First-principles data

Cs3ScI6 (Fm-3m, no. 225) / SCAN / computed direct gap E_g,dir: 2.872 eV